| Formula | Case | Functional | Remark | ΔEB(In 1s, initial state) with respect to the pristine-film In average [eV] | Defect-induced initial-state shift in the In 1s binding energy of the same atom [eV] |
|---|---|---|---|---|---|
| amorphous In-Zn-O with In:Zn = 1:3 | In atom (bonded to 5 O; 3.68 Å from the defect) at an O vacancy holding one H (charge +1; as H on metal; the missing O was bonded to 4 Zn; nearest metals Zn at 1.9 Å, Zn at 2.0 Å, Zn at 2.1 Å, Zn at 2.7 Å and Zn at 3.4 Å) | r2SCAN | not checked against measurements; a learned potential made the glass; without the cell's charged background, about 0.2 eV higher per unit of positive charge; with the core hole its sign may differ | 0.10 | -0.01 |
| amorphous In-Zn-O with In:Zn = 1:5 | In atom (bonded to 6 O; 3.20 Å from the defect) at interstitial H (charge +1; as a hydroxyl; nearest metals Zn at 2.3 Å, Zn at 2.4 Å, Zn at 2.5 Å, Zn at 2.6 Å and Zn at 3.1 Å) | r2SCAN | not checked against measurements; a learned potential made the glass; without the cell's charged background, about 0.2 eV higher per unit of positive charge; with the core hole its sign may differ | 0.10 | -0.12 |
| amorphous In-Ga-Zn oxide (In:Ga:Zn = 1:4:1) | In atom (bonded to 6 O; 2.67 Å from the defect) at interstitial H (charge +1; as a hydroxyl; nearest metals Zn at 2.4 Å, Ga at 2.6 Å, In at 2.7 Å, Ga at 2.9 Å and Ga at 3.3 Å) | r2SCAN | not checked against measurements; a learned potential made the glass; without the cell's charged background, about 0.2 eV higher per unit of positive charge; with the core hole its sign may differ | -0.46 | 0.02 |
| a-In–Ga–Zn–O with cation ratio In:Ga:Zn = 3:1:1 | In atom (bonded to 6 O; 3.57 Å from the defect) at an O vacancy (charge 0; the missing O was bonded to 1 In and 2 Ga; nearest metals In at 1.4 Å, Ga at 1.8 Å, Ga at 2.3 Å, In at 3.5 Å and In at 3.5 Å) | r2SCAN | not checked against measurements; a learned potential made the glass; it may ionize in a larger cell; with the core hole its sign may differ | 0.04 | 0.09 |
| a-In–Ga–Zn–O with cation ratio In:Ga:Zn = 2:1:1 | In atom (bonded to 6 O; 4.00 Å from the defect) at interstitial H (charge -1; as a hydroxyl; nearest metals Zn at 2.6 Å, Ga at 2.7 Å, In at 2.7 Å, In at 2.7 Å and Zn at 3.1 Å) | r2SCAN | not checked against measurements; a learned potential made the glass; it may ionize in a larger cell; metals trap two of the electrons, and in HSE06 such forms are almost never as stable as charge +1; without the cell's charged background, about 0.2 eV higher per unit of positive charge; with the core hole its sign may differ | 0.23 | -0.04 |
| a-In–Ga–Zn–O with cation ratio In:Ga:Zn = 5:1:6 | In atom (bonded to 5 O; 3.93 Å from the defect) at interstitial H (charge -1; as H on metal; nearest metals Zn at 1.7 Å, In at 1.9 Å, Zn at 2.2 Å, Zn at 3.3 Å and Zn at 3.3 Å) | r2SCAN | not checked against measurements; a learned potential made the glass; usually not the lowest form at this charge; without the cell's charged background, about 0.2 eV higher per unit of positive charge; with the core hole its sign may differ | 0.15 | -0.17 |
| amorphous-phase In2O3 | In atom (bonded to 6 O; 2.61 Å from the defect) at interstitial H (charge -1; as a hydroxyl; nearest metals In at 2.5 Å, In at 2.6 Å, In at 2.7 Å, In at 2.9 Å and In at 3.0 Å) | r2SCAN | not checked against measurements; a learned potential made the glass; it may ionize in a larger cell; metals trap two of the electrons, and in HSE06 such forms are almost never as stable as charge +1; without the cell's charged background, about 0.2 eV higher per unit of positive charge; with the core hole its sign may differ | 0.02 | 0.15 |
| amorphous In-Ga-Zn oxide (In:Ga:Zn = 2:1:3) | In atom (bonded to 5 O; 2.72 Å from the defect) at an O vacancy holding two H (charge +2; as one H on metal and a hydroxyl; the missing O was bonded to 1 Ga and 3 Zn; nearest metals Zn at 1.9 Å, Zn at 2.0 Å, Zn at 2.3 Å, Ga at 3.1 Å and Zn at 3.4 Å) | r2SCAN | not checked against measurements; a learned potential made the glass; without the cell's charged background, about 0.2 eV higher per unit of positive charge; with the core hole its sign may differ | 0.36 | 0.11 |
| amorphous In-Zn-O with In:Zn = 1:2 | In atom (bonded to 6 O; 2.62 Å from the defect) at an O vacancy holding two H (charge +2; as one H on metal and a hydroxyl; the missing O was bonded to 1 In and 3 Zn; nearest metals Zn at 1.7 Å, In at 1.9 Å, Zn at 2.2 Å, Zn at 2.7 Å and In at 3.3 Å) | r2SCAN | not checked against measurements; a learned potential made the glass; without the cell's charged background, about 0.2 eV higher per unit of positive charge; with the core hole its sign may differ | -0.09 | 0.29 |
| amorphous In-Ga-Zn oxide (In:Ga:Zn = 2:1:2) | In atom (bonded to 6 O; to 5 O without the defect; 3.02 Å from the defect) at interstitial H (charge +1; as a hydroxyl; nearest metals In at 2.6 Å, Zn at 2.7 Å, In at 2.7 Å, Ga at 2.7 Å and In at 3.0 Å) | r2SCAN | not checked against measurements; a learned potential made the glass; without the cell's charged background, about 0.2 eV higher per unit of positive charge; with the core hole its sign may differ | 0.07 | -0.04 |
| a-In–Ga–Zn–O with cation ratio In:Ga:Zn = 4:2:3 | In atom (bonded to 5 O; 3.05 Å from the defect) at an O vacancy holding one H (charge -1; as H on metal; the missing O was bonded to 1 In, 1 Ga and 2 Zn; nearest metals Zn at 1.6 Å, Ga at 1.7 Å, Zn at 2.0 Å, In at 2.6 Å and Zn at 3.2 Å) | r2SCAN | not checked against measurements; a learned potential made the glass; it may ionize in a larger cell; metals trap two of the electrons, and in HSE06 such forms are almost never as stable as charge +1; without the cell's charged background, about 0.2 eV higher per unit of positive charge; with the core hole its sign may differ | 0.00 | 0.05 |
| a-In–Ga–Zn–O with cation ratio In:Ga:Zn = 2:3:1 | In atom (bonded to 5 O; to 6 O without the defect; 2.97 Å from the defect) at an O vacancy holding one H (charge -1; as H on metal; the missing O was bonded to 1 In, 2 Ga and 1 Zn; nearest metals Ga at 1.6 Å, Ga at 1.8 Å, Zn at 2.5 Å, In at 2.8 Å and Ga at 3.3 Å) | r2SCAN | not checked against measurements; a learned potential made the glass; metals trap two of the electrons, and in HSE06 such forms are almost never as stable as charge +1; without the cell's charged background, about 0.2 eV higher per unit of positive charge; with the core hole its sign may differ | -0.03 | 0.24 |